Computed values

W at the Σ13 (31-40)[0001] STGB in hcp Ru, on a Ru site at a distance of 3.6 Å from the grain boundary plane, 1 solute atom per 0.83 nm² of boundary by DFT-r2SCAN (remark: this method missed its lab check) => solute binding energy relative to a substitutional site in bulk Ru, negative if bound -0.11 eV